Na$_{2}$Sb(SO$_{4}$)F$_{3}$ in Cmce was studied in r2SCAN, where its formation energy from the elements equals -2.18 eV per atom.